Task: estimate the r2SCAN with HSE06 band edges result for the Li/Cd2SeTe(001) interface (remark: this method failed a lab check: a barrier's change between two contacts on one III–V crystal; this method failed a lab check: a barrier's change between two nitrides or other such compounds on Si or Ge).
Answer: electron barrier -0.645 eV and hole barrier 1.74 eV

Task: estimate the r2SCAN+rVV10 with HSE06 band edges result for Fm-3m Ag(110) on Fm-3m Rb2SnCl6(110) (remark: this method failed a lab check: a barrier's change between two metals on one substrate).
Answer: electron barrier 0.103 eV and hole barrier 3.67 eV

Q: What does r2SCAN+rVV10 with HSE06 band edges give for a Nb(110) (Im-3m) contact to Ba3P2O8(0001) (R-3m) (remark: this method failed a lab check: a barrier's change between two metals on one substrate)?
A: The electron barrier is 2.85 eV and the hole barrier is 4.21 eV.

Q: What does r2SCAN+rVV10 with HSE06 band edges give for a Ta2Se(001) (P4/nmm) contact to Sr3SiO5(101) (P4/ncc) (remark: this method failed a lab check: a barrier's change between two metals on one substrate)?
A: The electron barrier is 3.02 eV and the hole barrier is 2.59 eV.

Q: What does r2SCAN+rVV10 with HSE06 band edges give for a Nb4AlC3(0001) (P63/mmc) contact to RbN3(100) (I4/mcm) (remark: this method failed a lab check: a barrier's change between two metals on one substrate)?
A: The electron barrier is 1.57 eV and the hole barrier is 3.99 eV.

Q: What does r2SCAN+rVV10 with HSE06 band edges give for Pnma NiSi(111) on P21/m HfSe3(10-1), fit 2 (remark: this method failed a lab check: a barrier's change between two metals on one substrate)?
A: The electron barrier is 0.862 eV and the hole barrier is -0.0349 eV.

Q: What does r2SCAN+rVV10 with HSE06 band edges give for a Sr(0001) (P63/mmc) contact to C(111) (Fd-3m) (remark: this method failed a lab check: a barrier's change between two metals on one substrate)?
A: The electron barrier is 3.88 eV and the hole barrier is 1.42 eV.

Q: What does r2SCAN+rVV10 with HSE06 band edges give for an Al(111) (Fm-3m) contact to BiTaO4(100) (Pnna), lattice match 2 (remark: this method failed a lab check: a barrier's change between two metals on one substrate)?
A: The electron barrier is 1.16 eV and the hole barrier is 3.06 eV.

Task: estimate the r2SCAN+rVV10 with HSE06 band edges result for a Pt2Ge(10-10) (P-62m) contact to PtO2(100) (Pnnm) (remark: this method failed a lab check: a barrier's change between two metals on one substrate).
Answer: electron barrier 0.947 eV and hole barrier 1.17 eV

Task: estimate the r2SCAN with HSE06 band edges result for the Na/CdZnTe2(110) interface (remark: this method failed a lab check: a barrier's change between two contacts on one III–V crystal; this method failed a lab check: a barrier's change between two nitrides or other such compounds on Si or Ge).
Answer: electron barrier 0.419 eV and hole barrier 1.06 eV

Q: What does r2SCAN+rVV10 with HSE06 band edges give for a ScPt(111) (Pm-3m) contact to Sm2O2S(0001) (P-3m1) (remark: this method failed a lab check: a barrier's change between two metals on one substrate; 4f levels left out)?
A: The electron barrier is 0.904 eV and the hole barrier is 3.03 eV.

Q: What does r2SCAN+rVV10 with HSE06 band edges give for P-6m2 NbN(10-10) on F-43m InSb(100) (remark: this method failed a lab check: a barrier's change between two metals on one substrate)?
A: The electron barrier is -0.219 eV and the hole barrier is 0.308 eV.

Q: What does r2SCAN+rVV10 with HSE06 band edges give for the NaF(001) (rock salt structure)/Mg(0001) interface?
A: The electron barrier is 2.59 eV.

Q: What does r2SCAN+rVV10 with HSE06 band edges give for the Y2Si2O7(111) (thortveitite structure)/Sb(0001) interface?
A: The electron barrier is 3.40 eV.

Task: estimate the r2SCAN+rVV10 with HSE06 band edges result for a Sn(110) (I41/amd) contact to KZnF3(100) (Pm-3m) (remark: this method failed a lab check: a barrier's change between two metals on one substrate).
Answer: electron barrier 2.99 eV and hole barrier 3.38 eV

Task: estimate the r2SCAN+rVV10 with HSE06 band edges result for Pm-3m YB6(110) on I-42d CdSnP2(110) (remark: this method failed a lab check: a barrier's change between two metals on one substrate).
Answer: electron barrier 0.557 eV and hole barrier 0.642 eV

Q: What does r2SCAN with HSE06 band edges give for the K/Ga2AsSb(001) interface (remark: this method failed a lab check: a barrier's change between two contacts on one III–V crystal; this method failed a lab check: a barrier's change between two nitrides or other such compounds on Si or Ge)?
A: The electron barrier is -0.210 eV and the hole barrier is 0.621 eV.

Q: What does r2SCAN+rVV10 with HSE06 band edges give for an Au(100) (Fm-3m) contact to AlGa3N4(010) (Cm) [wurtzite (11-20)] (remark: this method failed a lab check: a barrier's change between two metals on one substrate)?
A: The electron barrier is 1.82 eV and the hole barrier is 1.92 eV.

Task: estimate the r2SCAN+rVV10 with HSE06 band edges result for HfS2 monolayer/PtTe2 (remark: this method failed a lab check: a barrier's change between two contacts, against spectra).
Answer: electron barrier 0.247 eV and hole barrier 1.81 eV

Q: What does r2SCAN+rVV10 with HSE06 band edges give for a Cu(111) (Fm-3m) contact to IrF3(0001) (R-3c) (remark: this method failed a lab check: a barrier's change between two metals on one substrate)?
A: The electron barrier is 2.34 eV and the hole barrier is 0.891 eV.

Task: estimate the r2SCAN+rVV10 with HSE06 band edges result for MoSi2N4 monolayer/Au(111) (remark: this method failed a lab check: a barrier's change between two contacts, against spectra).
Answer: electron barrier 0.832 eV and hole barrier 1.54 eV

Task: estimate the r2SCAN+rVV10 with HSE06 band edges result for a PtCoO2(0001) (R-3m) contact to Sc2S3(001) (Fddd) (remark: this method failed a lab check: a barrier's change between two metals on one substrate).
Answer: electron barrier 0.305 eV and hole barrier 1.63 eV

Q: What does r2SCAN+rVV10 with HSE06 band edges give for I4/mmm In(101) on Pnnm OsP2(010) (remark: this method failed a lab check: a barrier's change between two metals on one substrate)?
A: The electron barrier is 0.0575 eV and the hole barrier is 1.32 eV.

Task: estimate the r2SCAN+rVV10 with HSE06 band edges result for a FeNi3(100) (Pm-3m) contact to ZrO2(100) (P42/nmc), lattice match 3 (remark: this method failed a lab check: a barrier's change between two metals on one substrate).
Answer: electron barrier 1.74 eV and hole barrier 3.95 eV

Task: estimate the r2SCAN+rVV10 with HSE06 band edges result for the Li3PO4(110) (lithiophosphate structure)/Rh(001) interface.
Answer: electron barrier 4.81 eV

Task: estimate the r2SCAN+rVV10 with HSE06 band edges result for a Fe3C(010) (Pnma) contact to Al2O3(01-12) (R-3c) (remark: this method failed a lab check: a barrier's change between two metals on one substrate).
Answer: electron barrier 4.30 eV and hole barrier 3.89 eV

Task: estimate the r2SCAN+rVV10 with HSE06 band edges result for a Bi2Ir2O7(110) (Fd-3m) contact to InAs(110) (F-43m) (remark: this method failed a lab check: a barrier's change between two metals on one substrate).
Answer: electron barrier -0.457 eV and hole barrier 0.748 eV

Q: What does r2SCAN with HSE06 band edges give for the YAs/Ga2AsSb(001) interface (remark: this method failed a lab check: a barrier's change between two contacts on one III–V crystal; this method failed a lab check: a barrier's change between two nitrides or other such compounds on Si or Ge)?
A: The electron barrier is 0.308 eV and the hole barrier is 0.103 eV.

Task: estimate the r2SCAN+rVV10 with HSE06 band edges result for a CuAl(001) (C2/m) contact to BaWO4(001) (I41/a) (remark: this method failed a lab check: a barrier's change between two metals on one substrate).
Answer: electron barrier 0.978 eV and hole barrier 5.24 eV

Q: What does r2SCAN+rVV10 with HSE06 band edges give for a CuMnAs(001) (P4/nmm) contact to InSbS3(001) (Pnma) (remark: this method failed a lab check: a barrier's change between two metals on one substrate)?
A: The electron barrier is 0.530 eV and the hole barrier is 1.62 eV.

Q: What does r2SCAN+rVV10 with HSE06 band edges give for a Fe3O4(100) (Fd-3m) contact to ThOS(001) (P4/nmm) (remark: this method failed a lab check: a barrier's change between two metals on one substrate)?
A: The electron barrier is -0.264 eV and the hole barrier is 2.11 eV.

Task: estimate the r2SCAN+rVV10 with HSE06 band edges result for a FePt(100) (P4/mmm) contact to BN(0001) (P63/mmc) (remark: this method failed a lab check: a barrier's change between two metals on one substrate).
Answer: electron barrier 2.18 eV and hole barrier 3.34 eV